{"compound": "FeSi-type RuSi", "space_group": "P213", "system": "interstitial Pd", "method": "r2SCAN", "nearest-neighbour Pd–Si distance, charge state 0 [angstrom]": 2.14, "nearest-neighbour Pd–Si distance, charge state -1 [angstrom]": 2.14}